Simulation summary

KPr(SeO4)2 (space group P21/c); r2SCAN shifted to the HSE06 gap (remark: 4f levels left out); energy at which direct absorption first reaches 1 per micrometre: 6.43 eV; calculated absorption onset relative to the band gap: 0.56 eV; energy at which direct absorption first reaches 10 per micrometre: 6.87 eV; direct absorption coefficient at 589 nm: 0.00 per μm; ideal solar cell efficiency for a 0.5 μm thick absorber with direct absorption only: 0.0 %
CoCsF6In (space group Imma); r2SCAN+U shifted to the HSE06 gap; energy at which direct absorption first reaches 1 per micrometre: 4.81 eV; calculated absorption onset relative to the band gap: 1.09 eV; energy at which direct absorption first reaches 10 per micrometre: 6.97 eV; direct absorption coefficient at 589 nm: 0.00 per μm; ideal solar cell efficiency for a 0.5 μm thick absorber with direct absorption only: 0.0 %
C8H10N2O3 (space group Cc); r2SCAN+rVV10 shifted to the HSE06 gap; energy at which direct absorption first reaches 1 per micrometre: 3.60 eV; calculated absorption onset relative to the band gap: 0.00 eV; energy at which direct absorption first reaches 10 per micrometre: 3.64 eV; direct absorption coefficient at 589 nm: 0.00 per μm; ideal solar cell efficiency for a 0.5 μm thick absorber with direct absorption only: 0.9 %
ClFe3Na2O14P4Rb (space group C2/c); r2SCAN+U shifted to the HSE06 gap; energy at which direct absorption first reaches 1 per micrometre: 5.51 eV; calculated absorption onset relative to the band gap: 1.30 eV; energy at which direct absorption first reaches 10 per micrometre: 6.05 eV; direct absorption coefficient at 589 nm: 0.00 per μm; ideal solar cell efficiency for a 0.5 μm thick absorber with direct absorption only: 0.0 %
Ba4CoO10Ti2 (space group Cmce); r2SCAN+U shifted to the HSE06 gap; energy at which direct absorption first reaches 1 per micrometre: 3.25 eV; calculated absorption onset relative to the band gap: 0.13 eV; energy at which direct absorption first reaches 10 per micrometre: 3.71 eV; direct absorption coefficient at 589 nm: 0.00 per μm; ideal solar cell efficiency for a 0.5 μm thick absorber with direct absorption only: 2.3 %
Al2Br8V (space group C2/m); r2SCAN+U+rVV10 shifted to the HSE06 gap; energy at which direct absorption first reaches 1 per micrometre: 5.17 eV; calculated absorption onset relative to the band gap: 1.05 eV; energy at which direct absorption first reaches 10 per micrometre: 5.50 eV; direct absorption coefficient at 589 nm: 0.00 per μm; ideal solar cell efficiency for a 0.5 μm thick absorber with direct absorption only: 0.0 %
BaPtF6 (barium hexafluoroplatinate) (space group R-3); r2SCAN shifted to the HSE06 gap; energy at which direct absorption first reaches 1 per micrometre: 5.03 eV; calculated absorption onset relative to the band gap: 0.11 eV; energy at which direct absorption first reaches 10 per micrometre: 7.12 eV; direct absorption coefficient at 589 nm: 0.00 per μm; ideal solar cell efficiency for a 0.5 μm thick absorber with direct absorption only: 0.0 %
CdMg4S5 (space group I-4m2); r2SCAN shifted to the HSE06 gap; energy at which direct absorption first reaches 1 per micrometre: 3.77 eV; calculated absorption onset relative to the band gap: 0.03 eV; energy at which direct absorption first reaches 10 per micrometre: 4.61 eV; direct absorption coefficient at 589 nm: 0.00 per μm; ideal solar cell efficiency for a 0.5 μm thick absorber with direct absorption only: 0.3 %
Ba3CeHf2O9 (space group P-3m1); r2SCAN shifted to the HSE06 gap; energy at which direct absorption first reaches 1 per micrometre: 4.60 eV; calculated absorption onset relative to the band gap: 0.30 eV; energy at which direct absorption first reaches 10 per micrometre: 4.69 eV; direct absorption coefficient at 589 nm: 0.00 per μm; ideal solar cell efficiency for a 0.5 μm thick absorber with direct absorption only: 0.0 %
K2LiCrBr6 (space group P-3m1); r2SCAN+U+rVV10 shifted to the HSE06 gap; energy at which direct absorption first reaches 1 per micrometre: 3.41 eV; calculated absorption onset relative to the band gap: 0.41 eV; energy at which direct absorption first reaches 10 per micrometre: 3.49 eV; direct absorption coefficient at 589 nm: 0.00 per μm; ideal solar cell efficiency for a 0.5 μm thick absorber with direct absorption only: 1.6 %
TlPO2F2 (thallium difluorophosphate) (space group Cmcm); r2SCAN+rVV10 shifted to the HSE06 gap; energy at which direct absorption first reaches 1 per micrometre: 5.40 eV; calculated absorption onset relative to the band gap: 0.14 eV; energy at which direct absorption first reaches 10 per micrometre: 5.72 eV; direct absorption coefficient at 589 nm: 0.00 per μm; ideal solar cell efficiency for a 0.5 μm thick absorber with direct absorption only: 0.0 %
FSe (space group P1); r2SCAN+rVV10 shifted to the HSE06 gap; energy at which direct absorption first reaches 1 per micrometre: 2.83 eV; calculated absorption onset relative to the band gap: 0.04 eV; energy at which direct absorption first reaches 10 per micrometre: 2.87 eV; direct absorption coefficient at 589 nm: 0.00 per μm; ideal solar cell efficiency for a 0.5 μm thick absorber with direct absorption only: 6.5 %
Br8OPa2 (space group Immm); r2SCAN+rVV10 shifted to the HSE06 gap; energy at which direct absorption first reaches 1 per micrometre: 3.29 eV; calculated absorption onset relative to the band gap: 0.06 eV; energy at which direct absorption first reaches 10 per micrometre: 3.54 eV; direct absorption coefficient at 589 nm: 0.00 per μm; ideal solar cell efficiency for a 0.5 μm thick absorber with direct absorption only: 2.3 %
C2H12F6N2O6P2U2 (space group P-1); r2SCAN+rVV10 shifted to the HSE06 gap; energy at which direct absorption first reaches 1 per micrometre: 3.44 eV; calculated absorption onset relative to the band gap: 0.06 eV; energy at which direct absorption first reaches 10 per micrometre: 6.65 eV; direct absorption coefficient at 589 nm: 0.00 per μm; ideal solar cell efficiency for a 0.5 μm thick absorber with direct absorption only: 1.2 %
H2K2O5Ru (space group P212121); r2SCAN shifted to the HSE06 gap; energy at which direct absorption first reaches 1 per micrometre: 3.08 eV; calculated absorption onset relative to the band gap: 0.04 eV; energy at which direct absorption first reaches 10 per micrometre: 4.22 eV; direct absorption coefficient at 589 nm: 0.00 per μm; ideal solar cell efficiency for a 0.5 μm thick absorber with direct absorption only: 1.8 %
BiCa2LuO6 (space group P21/c); r2SCAN shifted to the HSE06 gap; energy at which direct absorption first reaches 1 per micrometre: 3.98 eV; calculated absorption onset relative to the band gap: 0.24 eV; energy at which direct absorption first reaches 10 per micrometre: 4.19 eV; direct absorption coefficient at 589 nm: 0.00 per μm; ideal solar cell efficiency for a 0.5 μm thick absorber with direct absorption only: 0.0 %